Y2Sc4In2CN7 [Cm] (near pair) was studied in SevenNet-0 (machine-learned potential), where its interaction energy of the pair (negative for attraction) equals -0.105 eV. Within PBE, β-Si3N4 [P63/m] is found to have a calculated band gap of 4.2 eV. As measured, Si3N4 (amorphous) has a band gap of 5.0 eV (stoichiometric). Within PBE, the (0001) surface of Zr2Ta3 [R-3m] (9.8 Å film) (remark: doubtful: it includes the strain energy of another functional's geometry) is found to have a surface energy of 1.8 J/m². The (11-20) face of ordered AlP0.8As0.2 [R3m] (7.8 Å thin film) was studied in PBE, where its mean distance to the nearest neighbour equals 2.358 Å, its distance between the film's outermost nuclei equals 6.653 Å and its shortest distance between two atoms equals 2.335 Å. Within RPBE, the (10-11) face of BaCd2P2 [P-3m1] (3.4 Å thin film) (remark: doubtful: it includes the strain energy of another functional's geometry) is found to have a surface energy of 0.3 J/m². Within PET-OMat-S (machine-learned potential), the (101) face of EuCo2Si2 [I4/mmm] (3.6 Å thin film) is found to have a surface energy of 1.7 J/m². Within PBE, the (001) face of rocksalt LiBr [Fm-3m] (16.5 Å thin film) is found to have a surface energy of 0.1 J/m². Within PBE, Cu substituting for Ni in Ni2B [I4/mcm] (1 in 16) is found to have a density of states within about 0.4 eV of the Fermi level of 0.596 states/eV per atom.